{"compound": "parkerite-type Ni₃Bi₂Se₂", "method": "Meep, on r²SCAN+rVV10", "wire-grid polarizer extinction ratio at 193 nm [dB]": 11.6, "WGP transmittance at 193 nm [%]": 24}
{"compound": "ZrGeO3", "space_group": "R-3", "method": "HSE06+D3", "average volume per atom [Å³/atom]": 15.1}
{"compound": "Ni₂TiIn", "space_group": "Fm-3m, No. 225", "method": "r²SCAN", "minimum over directions of the phonon-limited resistivity ρ at room temperature (r2SCAN, with SOC correction if any) [micro-ohm cm]": 55.53, "phonon-limited mass resistivity at room temperature [μΩ cm g/cm³]": 462.7}
{"compound": "NaCl-type ThS", "method": "r²SCAN", "ratio of the two largest principal plasma energies (smaller/larger)": 1, "solar-weighted absorptance of a planar surface [%]": 27, "daylight transmittance at a film thickness of 200 nm [%]": 0.00, "plasmonic FOM (−Re ε/Im ε) at 555 nm": 1.94, "reflectance at 555 nm [%]": 75, "polarised reflectance contrast ΔR at 555 nm [points]": 0}